Simulation summary

DFT (r2SCAN) run on Ca2 Li3 N4 P1 (C2/m) finished: calculated direct gap Eg^dir = 2.54 eV
DFT (r2SCAN) run on TlBiMoO5 (P-1) finished: calculated direct gap Eg^dir = 3.17 eV
DFT (r2SCAN) run on I4 In4 Mg1 Sn2 Te5 (P3m1) finished: calculated direct gap Eg^dir = 1.08 eV, calculated SOC-corrected band gap = 0.99 eV
hybrid DFT (HSE06) run on strontium metasilicate (SrSiO₃) (P-1) finished: calculated direct gap Eg^dir = 6.19 eV, calculated SOC-corrected band gap = 6.19 eV
HSEsol run on Al3 S1 Se1 Te1 (P1) finished: calculated direct gap Eg^dir = 2.15 eV, calculated SOC-corrected band gap = 2.04 eV, D_calc = 3.35 g/cm³, energy relative to competing phases = 30 meV/atom
hybrid DFT (HSE06) run on Hf2 O5 Tl2 (P-1) finished: calculated direct gap Eg^dir = 2.62 eV, calculated SOC-corrected band gap = 2.21 eV
hybrid DFT (HSE06) run on C2 La1 Rh1 (P4₁) finished: calculated direct gap Eg^dir = 0.47 eV, calculated SOC-corrected band gap = 0.20 eV, D_calc = 7.36 g/cm³, energy relative to competing phases = -7 meV/atom
hybrid DFT (HSE06) run on Pb2ZrTcO6 (P21/c) finished: calculated direct gap Eg^dir = 2.81 eV